1. a-HfO2 (6.7 OH/nm²), tetraisopropoxohafnium adsorbed, 2.39 nm² cell, gas at 10 Pa: transition-state theory on HSE06-D3(BJ)//r2SCAN+rVV10 (remark: not checked against measurements; one patch of a glass that a learned potential made) lg θeq for molecular adsorption at 250 °C, with no reactions considered 0.0